{"formula": "CH3CHC(a) → CH2CHC(a) + H(a) on the Ru(10-11) facet", "xc": "rev-vdW-DF2", "r(C···H) of the scissile bond in the transition structure [Å]": 1.48, "imaginary frequency of the transition state (magnitude, rigid slab) [1/cm]": 847, "Q_ads^TS (Bader, net) [e]": -0.58, "ΔE_ZPE‡ for the forward reaction [eV]": -0.12}